DFT results

InGaZnO4 (amorphous, quench rate = 270 K/ps), O atom (bonded to 2 Ga and 2 Zn at 1.99 to 2.19 Å), undefected host, quenched structure no. 6 | HSE06 on r2SCAN geometries (remark: such values missed their lab check; a learned potential made the glass) | ¹⁷O quadrupolar coupling constant C_Q 2.46 MHz